Computed values

Within r2SCAN+rVV10, BaScAs (P4/nmm) is found to have a 4p-projected electron count per As site in the occupied bands of 4.5 and an arsenic 4p band centre (filled states only, Fermi level at zero) of -2.99 eV.
C8H12N2O3 (P-1) was studied in HSE06, where its calculated bandgap equals 4.11 eV.
Sc2Mg3Au2Zn (P-4m2) was studied in r2SCAN, where its average atomic basin volume of scandium from Bader analysis equals 12.1 Å³, its average atomic basin volume of magnesium from Bader analysis equals 7.4 Å³, its average atomic basin volume of gold from Bader analysis equals 39.8 Å³ and its average atomic basin volume of zinc from Bader analysis equals 22.7 Å³.
Within r2SCAN, Sc2HfCuAu2Zn3 (Amm2) is found to have an elastic stiffness C11 of 126 GPa, an elastic stiffness C12 of 109 GPa, an elastic stiffness C13 of 106 GPa, an elastic stiffness C22 of 162 GPa, an elastic stiffness C23 of 95.9 GPa and an elastic stiffness C33 of 158 GPa.
Rb2AcUS4 (P2/m) was studied in r2SCAN+rVV10, where its VBM offset between the two spin channels equals 2.73 eV and its CBM offset between the two spin channels equals 0.25 eV.
Sr2AgAl3 (Cm) was studied in r2SCAN, where its reflectance dip wavelength equals 690 nm and its reflectance at the dip equals 52 %.
BiCoSbO6 (P42nm) was studied in r2SCAN+U, where its 5s-projected electron count per Sb site in the occupied bands equals 0.7, its antimony 5s band centre (filled states only, Fermi level at zero) equals -8.76 eV, its 5p-projected electron count per Sb site in the occupied bands equals 1.0, its antimony 5p band centre (filled states only, Fermi level at zero) equals -5.35 eV, its 2p-projected electron count per O site in the occupied bands equals 5.0 and its oxygen 2p band centre (filled states only, Fermi level at zero) equals -3.24 eV.
Within r2SCAN shifted to the HSE06 gap, CeCdAsO (P4/nmm) is found to have a RI at 589 nm (polarization ⊥ c) of 3.30 and a real part of the refractive index for E ∥ c at 589 nm of 3.57.
K2SrCeTe4 (P2/m) was studied in r2SCAN+rVV10, where its calculated bandgap equals 0.58 eV.
Within r2SCAN, Ir-193 Mossbauer data on NbWIr6 (P-6m2) is found to have an average Mössbauer isomer shift (IS) referenced to iridium metal of 0.49 mm/s.
Gd3Si2S8At (C2/c) was studied in r2SCAN, where its size of the spin moment per gadolinium atom with spin-orbit interaction included equals 6.97 Bohr magnetons.
Within r2SCAN, RbFeTiS3 (Cmcm) is found to have a distance between the nearest iron and sulfur atoms of 2.25 Å, a distance between the nearest titanium and sulfur atoms of 2.51 Å and a distance between the nearest rubidium and sulfur atoms of 3.29 Å.